First-principles data

Crystal  Symmetry  System  Theory  Density of states N(E) averaged over approximately EF ± 0.4 eV [states/eV per atom]
trigonal RhCu3Al6  No. 156  Sn_Al center (site 1 of 6), substitution level 1/18  DFT (r2SCAN)  0.199
tetragonal Pt2Si  -  In_Pt center, substitution level 1/16  r2SCAN+SOC  0.320